First-principles data

Compound & System & Theory & Remark & Result \\
\hline
the gas-phase dissociative electron attachment e⁻ + SiEt2Cl2 → SiEtCl2⁻ + C2H5 & - & r2SCAN-D4//ωB97X-D3(BJ) & not checked against measurements & thermodynamic threshold energy at 0 K 1.47 eV \\
Al(N(CH3)2)(acac) adsorbed on Al/Rh-terminated RhAl(110) & acac: acetylacetonate & r2SCAN+rVV10//rev-vdW-DF2 & the same calculation in rev-vdW-DF2 missed its lab check & E$_{form}$ (ref. Al(s), CH$_4$(g), H$_2$O(g), NH$_3$(g), H$_2$(g)) 3.41 eV \\
amorphous InGaZnO_x (In/Ga/Zn molar ratio 1/3/6) & O atom (neighbours Ga at 1.84 Å (which has 4 O), Ga at 1.87 Å (4 O), Zn at 2.01 Å (5 O)), defect-free, melt-quenched sample 1, broadened by 1 eV, energy scale aligned to the experimental peak of ZnO & r2SCAN with a full core hole & such values missed their lab check; a learned potential made the glass & O K-edge onset energy (σ = 0.25 Mb) 532.37 eV; center of gravity of the O K-edge absorption from 528 to 548 eV 538.78 eV; X-ray absorption peak energy E$_p$ (O K edge, 1st of 4 peaks) 534.6 eV; O K-edge photoabsorption peak location (no. 2 of 4) 537.3 eV; hν at O K-edge XAS peak 3 of 4 539.6 eV; energy position of peak 4 of 4 in the O K-edge X-ray absorption near-edge structure 543.3 eV \\
the gas-phase reaction Ir(CH2CHCHCH2)Cp → IrCp + CH2CHCHCH2 & - & a collision-limit estimate on ωB97M(2)//PBE0-D3(BJ) with Lindemann falloff & not checked against measurements; the products need a change of spin & upper-limit log10 k (k in s⁻¹) at 300 °C with 100 Pa of N$_2$ as bath gas -24.0 \\
Rh(cyclo[CCHCHCHCH])(CO)2 adsorbed on Rh(111) precovered with 5.7 CO per nm² & 1.57 nm² surface supercell & RPBE//rev-vdW-DF2 & the same calculation in rev-vdW-DF2 missed its lab check on clean surfaces; a ligand is bound by another atom than usual & ΔΔE_ads vs. clean surface (positive = weaker binding) 0.76 eV \\
alpha-aluminium oxide & Cu replacing Al (Cu$_{Al}$), charge 0, spin 1, about C3 symmetry, nucleus: Cu with 6 O at 1.93 to 2.00 Å, part of the defect and with the most spin & hybrid DFT (HSE06) & transition-metal guests' couplings missed their lab check; much of the isotropic part may be the PAW potential's error; the orbital term is left out, and may be large & ⁶³Cu principal hyperfine coupling constant (smallest in magnitude) -287 MHz; ⁶³Cu principal hyperfine coupling constant (intermediate in magnitude) -287 MHz; ⁶³Cu principal hyperfine coupling constant (largest in magnitude) -302 MHz; ⁶³Cu Fermi contact term due to core polarisation -164 MHz \\
single gas-phase pair of neutral Ca and Bi atoms & lowest state found, referenced to the free atoms & scalar-relativistic LDA & not checked against measurements; lacks spin-orbit coupling, which matters here & two-body interaction energy at 1.1 Å separation 134.7 eV; two-body interaction energy at 1.2 Å separation 92.30 eV; two-body interaction energy at 1.3 Å separation 63.51 eV; two-body interaction energy at 1.4 Å separation 43.15 eV; two-body interaction energy at 1.5 Å separation 29.22 eV; two-body interaction energy at 1.6 Å separation 19.70 eV \\
the reaction Ru(acac)2(CO)2* → Ru(acac)(CO)2* + acac* on Ru(0001) precovered with 1.9 acac per nm² & 1.59 nm² cell, acac: acetylacetonate & rev-vdW-DF2 & this method missed its lab check on clean surfaces' barriers; a lower path may have been missed; DFT didn't follow the whole path & transition-state energy relative to the adsorbed reactant 0.93 eV \\